DFT results

C11H11I2N5O4 (C2/c) | r²SCAN+rVV10 | energy of formation -0.23 eV per atom